Crystal; Case; Functional; Remark; Result
an adlayer of atomic Si on Si-terminated TiSi(210) (axes b < c < a); 0.97 nm² cell; RPBE//rev-vdW-DF2; not checked against measurements; "mean formation energy per adsorbate (1.0 per nm², against SiH4(g) and H2(g)) 0.26 eV; mean formation energy per adsorbate (14.4 per nm², against SiH4(g) and H2(g)) -0.02 eV; mean formation energy per adsorbate (15.4 per nm², against SiH4(g) and H2(g)) 0.03 eV; mean formation energy per adsorbate (16.4 per nm², against SiH4(g) and H2(g)) 0.09 eV"
an adlayer of atomic F on Al/Ni-terminated NiAl(110); 0.94 nm² cell; r²SCAN+rVV10//rev-vdW-DF2; "not checked against measurements; lies above a mixture of thinner and denser layers in rev-vdW-DF2"; "mean formation energy per adsorbate (4.3 per nm², against F2(g)) -3.93 eV; mean formation energy per adsorbate (6.4 per nm², against F2(g)) -3.87 eV; mean formation energy per adsorbate (8.5 per nm², against F2(g)) -3.88 eV; mean formation energy per adsorbate (10.7 per nm², against F2(g)) -3.96 eV"
C2H5* on Rh(111); lateral cell area: 1.01 nm²; r²SCAN+rVV10//rev-vdW-DF2; the slab's lower magnetic state isn't used; "mean formation energy per adsorbate (1.0 per nm², against CH4(g) and H2(g)) 0.95 eV; mean formation energy per adsorbate (2.0 per nm², against CH4(g) and H2(g)) 0.95 eV; mean formation energy per adsorbate (3.0 per nm², against CH4(g) and H2(g)) 0.95 eV; mean formation energy per adsorbate (4.0 per nm², against CH4(g) and H2(g)) 0.94 eV; mean formation energy per adsorbate (5.0 per nm², against CH4(g) and H2(g)) 1.00 eV; mean formation energy per adsorbate (6.0 per nm², against CH4(g) and H2(g)) 1.07 eV"
atomic Mo adlayer on Si-terminated hexagonal MoSi2(10-11); lateral cell area: 1.07 nm²; RPBE//rev-vdW-DF2; "not checked against measurements; lies above a mixture of thinner and denser layers in rev-vdW-DF2"; "mean formation energy per adsorbate (16.9 per nm², against Mo(s)) 0.60 eV; mean formation energy per adsorbate (17.8 per nm², against Mo(s)) 0.60 eV"
atomic N adsorbed on Si-terminated PtSi(011) (axes b < a < c); lateral cell area: 1.58 nm²; optB88-vdW//rev-vdW-DF2; "not checked against measurements; the surface itself rearranges; may be far too high, as forms that rebuild the surface were set aside"; mean formation energy per adsorbate (0.6 per nm², against N2(g)) 0.61 eV
layer of atomic chlorine adsorbed on the nitrogen-terminated (10-11) face of ε-TaN; lateral cell area: 1.12 nm²; RPBE//rev-vdW-DF2; not checked against measurements; "mean formation energy per adsorbate (0.9 per nm², against Cl2(g)) -2.96 eV; mean formation energy per adsorbate (3.6 per nm², against Cl2(g)) -2.95 eV; mean formation energy per adsorbate (5.4 per nm², against Cl2(g)) -2.58 eV; mean formation energy per adsorbate (7.1 per nm², against Cl2(g)) -2.32 eV; mean formation energy per adsorbate (8.0 per nm², against Cl2(g)) -2.10 eV; mean formation energy per adsorbate (8.9 per nm², against Cl2(g)) -1.93 eV"
C2H5* on Pt(111); lateral cell area: 1.29 nm²; rev-vdW-DF2; -; "mean formation energy per adsorbate (7.0 per nm², against CH4(g) and H2(g)) 1.13 eV; mean formation energy per adsorbate (7.8 per nm², against CH4(g) and H2(g)) 1.36 eV; mean formation energy per adsorbate (9.3 per nm², against CH4(g) and H2(g)) 1.78 eV"
adlayer of Cp on Si-terminated C54-TiSi2(111); lateral cell area: 1.82 nm²; RPBE//rev-vdW-DF2; "not checked against measurements; the surface itself rearranges; at best metastable in rev-vdW-DF2"; mean formation energy per adsorbate (5.5 per nm², against CH4(g) and H2(g)) 7.81 eV